Relaxed structures from a DFT study of an ordered monolayer of the sulfonic acid C8H18O3S (R-SO3H → RSO3* + H*, R = octyl, H* on a surface anion) on bare α-Al2O3(1-102)

They can include metastable forms, forms that only their symmetry keeps from distorting, and reference structures, such as a clean host or a free molecule. Many lattices were held, and may come from another functional. Learned potentials proposed many of the starting structures, and made any amorphous part.

A slab (12 Al, 8 C, 18 H, 21 O and 1 S atoms), relaxed in rev-vdW-DF2 with the first 10 atoms held:
60
Lattice="4.1846 -2.2544 0 2.4292 4.5089 0 0 0 42" pbc="T T F"
O 1.942 0.214 1
O 2.412 2.869 1
Al 1.066 1.7 1.405
Al 4.136 2.955 1.405
O 3.613 -1.349 1.92
O 4.373 1.151 1.92
Al 2.884 0.315 2.686
Al 6.163 1.457 2.686
O 1.775 1.754 3.135
O 3.791 3.577 3.135
O 3.472 -0.106 4.429
O 5.491 1.722 4.425
Al 5.287 -0.2 4.816
Al 4.412 3.178 4.82
O 1.232 0.344 5.548
O 2.913 2.348 5.535
Al 3.033 0.641 6.257
Al 2.172 4.016 6.256
O 2.837 -1.292 6.63
O 4.852 0.542 6.597
O 2.396 0.933 7.957
O 2.753 3.564 7.976
Al 1.28 2.365 8.29
Al 2.148 -1.04 8.369
O 4.012 -0.728 9.064
O 4.747 1.743 9.15
Al 3.197 0.842 9.802
Al 2.411 4.334 9.797
O 1.746 -0.251 10.028
O 2.246 2.417 10.206
H 1.703 2.296 11.014
O 3.737 -1.934 11.574
O 3.779 0.546 11.6
S 3.873 -0.711 12.42
H 4.037 3.587 12.867
O 0.917 1.589 13.187
C 2.49 -0.822 13.52
H 5.23 1.579 13.909
H 2.433 0.144 14.039
C 5.084 2.51 14.479
H 2.955 2.226 14.774
H 3.562 -1.85 15.093
C 3.863 2.367 15.39
H 4.191 0.27 15.802
H 3.704 3.306 15.956
C 4.018 1.204 16.369
H 1.902 0.878 16.702
H 4.933 1.354 16.975
C 2.821 1.027 17.303
H 3.133 -1.074 17.706
H 2.657 1.963 17.872
C 2.993 -0.136 18.277
H 0.889 -0.433 18.674
H 3.929 0.003 18.853
C 1.826 -0.303 19.249
H 4.565 2.084 19.65
H 1.697 0.631 19.826
C 4.444 3.029 20.206
H 2.917 -1.344 20.825
H 3.585 2.911 20.885

A slab (12 Al, 8 C, 18 H, 21 O and 1 S atoms), relaxed in rev-vdW-DF2 with the first 10 atoms held:
60
Lattice="4.1846 -2.2544 0 2.4292 4.5089 0 0 0 42" pbc="T T F"
O 1.942 0.214 1
O 2.412 2.869 1
Al 1.066 1.7 1.405
Al 4.136 2.955 1.405
O 3.613 -1.349 1.92
O 4.373 1.151 1.92
Al 2.884 0.315 2.686
Al 6.163 1.457 2.686
O 1.775 1.754 3.135
O 3.791 3.577 3.135
O 3.475 -0.102 4.424
O 5.488 1.716 4.429
Al 5.284 -0.201 4.821
Al 4.412 3.181 4.817
O 1.232 0.344 5.536
O 2.913 2.347 5.549
Al 3.032 0.644 6.259
Al 2.169 4.014 6.257
O 2.841 -1.284 6.597
O 4.848 0.535 6.631
O 2.333 0.878 7.978
O 2.766 3.643 7.956
Al 2.145 -1.014 8.293
Al 5.441 0.097 8.374
O 3.901 -0.707 9.145
O 4.674 1.822 9.07
Al 3.163 1.007 9.803
Al 6.438 2.015 9.793
O 2.15 2.453 10.031
O 1.651 -0.155 10.213
H 1.748 -0.586 11.096
O 3.88 0.873 11.595
O 5.874 2.353 11.588
S 4.682 1.878 12.346
O 3.913 3.032 12.792
H 1.693 2.434 13.411
C 5.276 1.021 13.787
H 0.26 0.172 14.021
H 4.37 0.636 14.288
C 6.091 1.979 14.654
H 5.441 2.801 15.003
H 3.099 2.643 15.513
H 1.899 0.292 15.777
C 2.572 3.554 15.851
C 1.14 -0.011 16.526
H 1.81 3.221 16.582
H 0.62 0.923 16.817
H 4.766 2.96 17.472
H 3.628 0.612 17.587
C 1.842 -0.598 17.748
C 2.87 0.356 18.355
H 3.519 3.644 18.516
H 2.376 1.311 18.615
H 4.076 -1.151 19.331
H 5.355 1.05 19.442
C 3.574 -0.201 19.593
C 4.589 0.774 20.187
H 2.817 -0.459 20.356
H 4.099 1.706 20.513
H 5.108 0.343 21.058

A slab (12 Al, 8 C, 18 H, 21 O and 1 S atoms), relaxed in rev-vdW-DF2 with the first 10 atoms held:
60
Lattice="4.1846 -2.2544 0 2.4292 4.5089 0 0 0 42" pbc="T T F"
O 1.942 0.214 1
O 2.412 2.869 1
Al 1.066 1.7 1.405
Al 4.136 2.955 1.405
O 3.613 -1.349 1.92
O 4.373 1.151 1.92
Al 2.884 0.315 2.686
Al 6.163 1.457 2.686
O 1.775 1.754 3.135
O 3.791 3.577 3.135
O 3.475 -0.101 4.425
O 5.488 1.716 4.429
Al 5.285 -0.202 4.82
Al 4.412 3.181 4.816
O 1.232 0.344 5.536
O 2.913 2.347 5.548
Al 3.033 0.644 6.259
Al 2.169 4.014 6.257
O 2.841 -1.284 6.598
O 4.848 0.533 6.63
O 2.339 0.878 7.98
O 2.762 3.642 7.954
Al 2.142 -1.011 8.289
Al 5.444 0.098 8.369
O 4.672 1.82 9.071
O 3.912 -0.718 9.156
Al 3.168 1.008 9.818
Al 6.438 2.013 9.807
O 2.143 2.451 10.028
O 1.666 -0.199 10.205
H 1.935 -0.829 10.911
O 3.803 0.851 11.603
O 5.752 2.353 11.595
S 4.995 1.296 12.379
O 1.605 2.464 12.889
H 3.771 3.026 13.426
C 4.385 2.192 13.797
H 2.791 0.79 14.075
H 5.292 2.588 14.286
C 3.581 1.249 14.69
H 4.235 0.436 15.05
H 2.403 2.863 15.528
H 1.162 0.718 15.827
C 2.925 1.953 15.879
C 1.925 1.027 16.571
H 3.693 2.292 16.601
H 2.439 0.094 16.875
H 4.918 0.329 17.496
H 3.622 -1.825 17.641
C 1.227 1.635 17.785
C 4.382 -1.564 18.405
H 1.981 1.91 18.548
H 0.692 -0.264 18.671
H 3.184 -0.047 19.375
H 4.325 2.269 19.493
C 3.683 -0.998 19.64
C 5.093 2.542 20.237
H 4.442 -0.74 20.402
H 5.578 1.608 20.563
H 4.577 2.975 21.108

A slab (36 Al, 16 C, 36 H, 60 O and 2 S atoms), relaxed in rev-vdW-DF2 with the first 30 atoms held:
150
Lattice="12.5537 -6.7633 0 2.4292 4.5089 0 0 0 42" pbc="T T F"
O 10.311 -4.295 1
O 6.126 -2.041 1
O 10.781 -1.64 1
O 1.942 0.214 1
O 6.597 0.615 1
O 2.412 2.869 1
Al 9.435 -2.809 1.405
Al 12.505 -1.554 1.405
Al 5.251 -0.554 1.405
Al 8.32 0.701 1.405
Al 1.066 1.7 1.405
Al 4.136 2.955 1.405
O 11.982 -5.858 1.92
O 7.798 -3.603 1.92
O 12.742 -3.358 1.92
O 3.613 -1.349 1.92
O 8.558 -1.104 1.92
O 4.373 1.151 1.92
Al 11.253 -4.194 2.686
Al 14.532 -3.052 2.686
Al 7.069 -1.94 2.686
Al 10.348 -0.797 2.686
Al 2.884 0.315 2.686
Al 6.163 1.457 2.686
O 10.144 -2.755 3.135
O 12.16 -0.932 3.135
O 5.96 -0.501 3.135
O 7.975 1.322 3.135
O 1.775 1.754 3.135
O 3.791 3.577 3.135
O 11.839 -4.618 4.431
O 13.861 -2.787 4.427
O 7.661 -2.361 4.425
O 9.677 -0.536 4.426
O 3.474 -0.102 4.435
O 5.484 1.723 4.431
Al 13.649 -4.704 4.814
Al 9.473 -2.455 4.817
Al 12.775 -1.331 4.82
Al 5.295 -0.206 4.82
Al 8.602 0.921 4.82
Al 4.405 3.182 4.82
O 9.601 -4.169 5.547
O 11.282 -2.164 5.54
O 5.418 -1.912 5.53
O 7.099 0.091 5.525
O 1.229 0.349 5.549
O 2.909 2.354 5.546
Al 7.226 -1.615 6.245
Al 3.047 0.64 6.241
Al 6.355 1.764 6.237
Al 11.382 -3.87 6.266
Al 10.541 -0.498 6.268
Al 2.168 4.026 6.255
O 11.205 -5.801 6.641
O 13.208 -3.955 6.592
O 7.042 -3.543 6.625
O 9.042 -1.719 6.602
O 2.83 -1.281 6.631
O 4.857 0.536 6.629
O 6.591 -1.344 7.936
O 2.354 0.953 7.932
O 6.98 1.357 7.91
O 10.749 -3.593 7.97
O 11.12 -0.945 7.988
O 2.738 3.573 8.001
Al 13.78 -4.361 8.275
Al 9.632 -2.14 8.316
Al 5.514 0.074 8.35
Al 10.498 -5.544 8.389
Al 6.392 -3.246 8.378
Al 2.123 -1.036 8.357
O 12.372 -5.242 9.086
O 3.976 -0.73 9.096
O 8.937 -0.472 9.119
O 4.7 1.787 9.122
O 8.18 -2.947 9.153
O 13.109 -2.776 9.172
Al 3.159 0.893 9.62
Al 6.617 1.99 9.635
Al 11.556 -3.685 9.845
Al 10.736 -0.177 9.838
Al 7.338 -1.258 9.881
Al 2.413 4.337 9.852
O 10.079 -4.764 10.072
O 5.906 -2.43 10.08
O 1.776 -0.198 10.065
O 6.351 0.241 10.071
O 10.569 -2.139 10.182
O 2.308 2.415 10.269
H 9.877 -2.339 10.85
H 1.714 2.272 11.039
O 12.019 -6.466 11.59
O 12.247 -4.005 11.594
O 8.163 -1.348 11.602
O 10.161 0.108 11.624
H 5.626 -2.928 12.066
S 12.234 -5.257 12.445
S 9.043 -0.463 12.452
H 9.948 -5.074 12.756
H 6.108 0.158 12.774
C 8.106 0.95 12.97
H 3.639 -1.843 13.214
O 0.888 1.45 13.236
C 10.784 -5.189 13.467
O 9.524 -1.198 13.593
C 6.734 0.628 13.554
H 6.34 -3.069 13.706
H 3.976 1.483 13.813
H 13.151 -1.683 13.924
H 11.099 -3.117 14.007
C 6.091 1.93 14.045
H 8.74 -3.673 14.394
H 6.824 -0.087 14.391
C 10.841 -4.068 14.504
H 1.837 -0.608 14.53
C 4.681 1.78 14.614
H 4.316 -2.132 14.82
H 2.074 2.827 15.033
H 11.629 -4.286 15.244
C 9.478 -3.903 15.182
C 4.211 3.079 15.269
H 4.664 0.96 15.358
H 9.16 -4.861 15.632
H 7.386 -2.417 15.673
H 9.941 -1.897 15.807
C 2.796 3.029 15.846
H 12.72 -6.098 15.871
H 2.493 -1.164 16.077
C 9.437 -2.784 16.224
H 12.82 -2.532 16.257
H 8.302 -0.269 16.514
C 8 -2.398 16.596
H 5.807 -0.781 16.619
H 2.706 2.178 16.551
C 2.427 4.329 16.564
H 10.003 -3.076 17.13
C 13.542 -2.407 17.08
C 7.869 -1.008 17.217
H 6.661 1.526 17.211
H 7.559 -3.158 17.268
H 0.698 -0.019 17.406
C 6.422 -0.617 17.525
H 13.307 -1.457 17.587
H 13.36 -3.225 17.798
C 6.275 0.835 17.978
H 8.477 -0.942 18.14
H 5.223 1.101 18.168
H 6.012 -1.296 18.294
H 6.842 1.022 18.905

A slab (36 Al, 16 C, 36 H, 60 O and 2 S atoms), relaxed in rev-vdW-DF2 with the first 30 atoms held:
150
Lattice="-5.94 9.0178 0 -6.6137 -2.2544 0 0 0 42" pbc="T T F"
O -4.201 0.615 1
O -2.243 2.468 1
O -8.386 2.869 1
O -6.427 4.723 1
O -10.612 6.977 1
O -5.957 7.378 1
Al -5.548 -0.554 1.405
Al -2.478 0.701 1.405
Al -6.662 2.955 1.405
Al -3.119 3.955 1.405
Al -10.847 5.209 1.405
Al -7.303 6.209 1.405
O -7.185 -1.349 1.92
O -6.425 1.151 1.92
O -4.756 3.16 1.92
O -8.941 5.415 1.92
O -3.996 5.66 1.92
O -8.181 7.914 1.92
Al -7.914 0.315 2.686
Al -4.635 1.457 2.686
Al -8.82 3.712 2.686
Al -5.485 4.824 2.686
Al -9.669 7.078 2.686
Al -6.391 8.221 2.686
O -4.839 -0.501 3.135
O -2.823 1.323 3.135
O -9.023 1.754 3.135
O -7.008 3.577 3.135
O -11.192 5.831 3.135
O -6.594 6.263 3.135
O -7.328 -0.105 4.424
O -5.31 1.724 4.426
O -9.493 3.979 4.427
O -4.897 4.403 4.431
O -9.076 6.658 4.434
O -7.065 8.481 4.429
Al -5.514 -0.21 4.81
Al -2.201 0.919 4.817
Al -6.391 3.186 4.822
Al -3.084 4.323 4.816
Al -10.574 5.433 4.823
Al -7.259 6.561 4.825
O -3.704 0.095 5.533
O -7.888 2.355 5.537
O -2.955 2.604 5.539
O -7.136 4.851 5.546
O -5.454 6.852 5.536
O -11.322 7.107 5.54
Al -7.783 0.649 6.239
Al -4.449 1.77 6.226
Al -9.502 7.396 6.248
Al -8.621 4.026 6.274
Al -5.335 5.149 6.266
Al -6.201 8.517 6.262
O -5.963 0.549 6.579
O -1.345 0.971 6.62
O -5.526 3.217 6.642
O -3.513 5.053 6.608
O -9.715 5.481 6.64
O -7.692 7.303 6.634
O -4.251 -1.297 7.931
O -3.855 1.295 7.946
O -8.408 0.928 7.951
O -8.038 3.588 7.99
O -5.98 5.419 7.955
O -5.602 8.122 7.952
Al -5.406 0.097 8.243
Al -9.52 2.396 8.315
Al -2 1.225 8.357
Al -6.227 3.543 8.397
Al -10.436 5.699 8.38
Al -7.021 6.877 8.392
O -6.81 -0.732 9.094
O -1.903 -0.467 9.146
O -6.037 1.754 9.146
O -4.378 3.798 9.125
O -10.24 4.014 9.133
O -8.566 6.065 9.115
Al -4.192 2.047 9.607
Al -9.396 7.667 9.62
Al -7.607 0.86 9.799
Al -8.411 4.362 9.869
Al -5.221 5.456 9.908
Al -5.979 8.776 9.885
O -2.487 2.058 10.051
O -8.583 2.401 10.145
O -6.636 4.275 10.102
O -10.795 6.592 10.075
O -6.163 6.967 10.126
O -4.317 0.194 10.249
H -9.292 2.182 10.794
H -4.792 0.003 11.092
O -0.626 0.423 11.623
O -6.969 0.638 11.558
O -9.11 4.668 11.633
O -4.236 5.165 11.565
H -5.097 7.686 12.291
S -6.785 -0.616 12.365
S -10.046 3.841 12.462
H -2.979 2.556 12.722
O -5.4 -0.703 12.809
H -3.072 0.852 13.231
C -11.259 4.924 13.155
H -6.043 5.535 13.338
C -2.73 1.855 13.537
O -9.377 3.094 13.5
H -7.346 7.64 13.466
C -1.223 1.848 13.778
H -10.713 5.667 13.758
H -5.33 2.8 13.942
C -5.671 6.371 13.956
H -7.497 0.564 14.179
C -6.852 7.245 14.374
H -0.926 1.056 14.482
H -5.245 1.176 14.649
H -8.217 5.597 14.706
H -9.577 7.715 14.672
C -4.94 2.227 14.808
C -3.414 2.302 14.835
H -5.186 5.93 14.845
H -6.474 8.118 14.939
H -3.104 3.339 15.051
C -7.873 6.506 15.237
H -7.554 2.995 15.286
C -9.069 7.387 15.599
H -3.045 1.679 15.675
H -5.804 -1.076 15.909
H -2.762 -0.707 16.089
C -5.559 2.763 16.102
H -10.451 5.777 16.051
H -7.305 1.492 16.189
C -7.072 2.576 16.189
H -5.315 3.838 16.201
H -7.38 6.152 16.163
C -10.084 6.711 16.521
H -9.695 3.426 16.592
C -5.336 -1.408 16.854
H -5.079 2.264 16.968
H -4.971 -0.486 17.345
H -6.095 8.269 17.268
C -7.698 3.207 17.435
C -9.214 3.018 17.497
H -7.457 4.285 17.452
H -9.585 6.397 17.458
H -2.865 4.204 17.556
C -6.375 -2.089 17.744
H -0.615 0.829 17.958
H -7.229 2.776 18.34
H -9.654 3.522 18.372
H -11.872 6.629 18.708

A slab (36 Al, 16 C, 36 H, 60 O and 2 S atoms), relaxed in rev-vdW-DF2 with the first 30 atoms held:
150
Lattice="12.5537 -6.7633 0 2.4292 4.5089 0 0 0 42" pbc="T T F"
O 10.311 -4.295 1
O 6.126 -2.041 1
O 10.781 -1.64 1
O 1.942 0.214 1
O 6.597 0.615 1
O 2.412 2.869 1
Al 9.435 -2.809 1.405
Al 12.505 -1.554 1.405
Al 5.251 -0.554 1.405
Al 8.32 0.701 1.405
Al 1.066 1.7 1.405
Al 4.136 2.955 1.405
O 11.982 -5.858 1.92
O 7.798 -3.603 1.92
O 12.742 -3.358 1.92
O 3.613 -1.349 1.92
O 8.558 -1.104 1.92
O 4.373 1.151 1.92
Al 11.253 -4.194 2.686
Al 14.532 -3.052 2.686
Al 7.069 -1.94 2.686
Al 10.348 -0.797 2.686
Al 2.884 0.315 2.686
Al 6.163 1.457 2.686
O 10.144 -2.755 3.135
O 12.16 -0.932 3.135
O 5.96 -0.501 3.135
O 7.975 1.322 3.135
O 1.775 1.754 3.135
O 3.791 3.577 3.135
O 11.841 -4.616 4.432
O 13.862 -2.785 4.429
O 7.661 -2.362 4.424
O 9.679 -0.537 4.422
O 3.471 -0.103 4.435
O 5.481 1.722 4.431
Al 13.652 -4.702 4.817
Al 9.475 -2.452 4.816
Al 12.781 -1.328 4.82
Al 5.291 -0.209 4.819
Al 8.599 0.917 4.819
Al 4.404 3.182 4.821
O 11.286 -2.16 5.537
O 5.414 -1.916 5.528
O 7.094 0.087 5.52
O 2.909 2.355 5.548
O 9.606 -4.165 5.55
O 1.229 0.351 5.553
Al 7.224 -1.619 6.241
Al 3.044 0.639 6.245
Al 6.35 1.758 6.236
Al 11.388 -3.861 6.268
Al 10.546 -0.497 6.265
Al 2.171 4.027 6.265
O 11.212 -5.794 6.647
O 13.212 -3.95 6.599
O 7.034 -3.55 6.614
O 9.042 -1.714 6.598
O 2.827 -1.284 6.635
O 4.853 0.531 6.627
O 6.585 -1.352 7.928
O 2.357 0.957 7.937
O 6.973 1.336 7.905
O 10.766 -3.57 7.974
O 11.125 -0.939 7.983
O 2.742 3.571 8.011
Al 13.781 -4.357 8.287
Al 9.633 -2.127 8.313
Al 5.51 0.059 8.347
Al 10.511 -5.535 8.394
Al 6.382 -3.269 8.365
Al 2.127 -1.04 8.367
O 12.383 -5.233 9.103
O 8.176 -2.962 9.088
O 3.976 -0.74 9.096
O 8.933 -0.486 9.15
O 4.717 1.773 9.124
O 13.122 -2.765 9.186
Al 3.165 0.895 9.619
Al 6.612 1.965 9.631
Al 11.549 -3.651 9.841
Al 10.76 -0.157 9.825
Al 7.328 -1.299 9.855
Al 2.417 4.34 9.875
O 10.098 -4.748 10.051
O 5.896 -2.462 10.051
O 1.784 -0.196 10.071
O 6.36 0.21 10.087
O 10.579 -2.083 10.208
O 2.346 2.422 10.294
H 9.912 -2.19 10.924
H 1.938 2.226 11.178
O 12.046 -6.393 11.648
O 7.846 -4.217 11.608
O 12.184 -3.921 11.597
O 8.066 -1.757 11.575
H 7.885 1.308 12.179
S 12.475 -5.162 12.382
S 7.77 -2.972 12.428
H 5.848 -0.752 12.596
O 1.325 1.583 12.77
C 6.084 -2.855 13.011
H 3.595 -1.579 13.324
H 10.408 -5.159 13.462
C 5.762 -1.433 13.461
O 8.657 -2.996 13.566
H 11.44 -2.908 13.725
C 11.443 -5.04 13.827
H 4.061 0.809 13.773
H 8.47 0.925 13.839
C 4.365 -1.317 14.077
H 6.513 -1.108 14.207
H 11.713 -5.897 14.467
C 11.655 -3.675 14.487
C 4.112 0.093 14.616
H 12.715 -3.562 14.774
H 4.257 -2.051 14.897
H 1.965 -0.046 14.868
H 10.628 -1.374 15.017
H 4.985 0.399 15.227
H 2.564 2.348 15.199
H 9.727 -3.799 15.444
C 2.853 0.224 15.47
C 10.731 -3.421 15.685
C 10.631 -1.917 15.982
H 9.508 0.515 15.988
C 2.683 1.634 16.037
H 8.492 -1.851 16.152
H 2.904 -0.503 16.304
H 13.126 -5.281 16.49
H 11.529 -1.572 16.529
H 11.08 -3.974 16.576
H 3.614 1.928 16.561
C 9.365 -1.508 16.737
H 7.136 0.199 16.699
H 13.789 -2.835 16.767
H 5.707 -1.959 16.77
C 9.273 0.006 16.944
C 1.507 1.774 17.004
C 7.908 0.484 17.44
C 13.925 -3.578 17.572
C 5.43 -2.516 17.681
H 9.309 -2.024 17.714
H 10.059 0.334 17.652
H 1.631 1.052 17.833
H 4.425 -2.182 17.986
H 2.277 3.474 18.131
H 13.064 -3.489 18.254
H 7.643 -0.05 18.37
H 6.138 -2.22 18.472
